{"formula": "ZrSi2C3", "sg": "P6_3mc, no. 186", "xc": "PET-MAD-S 1.6 (machine-learned potential)", "remark": "without LO-TO splitting", "highest Γ-point phonon frequency [cm^-1]": 860}